First-principles data

## freestanding ZrO2 membrane with (011) faces and 8 cation layers, derived from the polar oIII polymorph (Pca2_1), polar axis c, with 1 × (O replaced by N on the positive face and O replaced by F on the negative face) per 38 Å² cell
HSE06 on r2SCAN+rVV10 geometries results
remark: not checked against measurements; rough, as the bare film leaves this phase
energy change from the bare film (per pair of charges put on the faces, taking up HF and NH3 and giving off H2O, negative if favorable): 1.983 eV

## freestanding Hf0.5Zr0.5O2 membrane with (011) faces and 8 cation layers, derived from the polar oIII polymorph (Pca2_1), polar axis c, Hf and Zr in alternate planes, 1×2 cell, with 1 × (O²⁻ added on the positive face and O²⁻ taken off on the negative face) per 75 Å² cell
r2SCAN+rVV10 results
remark: not checked against measurements; rough, as the bare film leaves this phase
reaction energy ΔEr for placing charges on the bare slab's two surfaces (per pair, exothermic if negative): 1.998 eV

## a free-standing (011) film of 8 cation layers cut from polar orthorhombic (Pca21) HfO2, polar axis c, with 3 × (O replaced by NH) on each face per 37 Å² cell
LDA on r2SCAN+rVV10 geometries results
remark: not checked against measurements; includes the effect of the field from its faces' net charge; rough, as the bare film leaves this phase
formation energy per NH replacing one O of the pristine slab, using NH3 and producing H2O (negative if favorable): 1.181 eV